Computed values

Compound	Case	Method	Remark	Reaction energy of the ligand's uptake [eV]
six-coordinate site of α-AlF₃(011̄2)	reaction Al* + F* + HBr(g) → AlBr* + HF(g) at a top Al atom (originally bonded to 6 F), simulation cell with a 1.92 nm² cross-section parallel to the surface	rev-vdW-DF2//r2SCAN+rVV10	not checked against measurements	0.38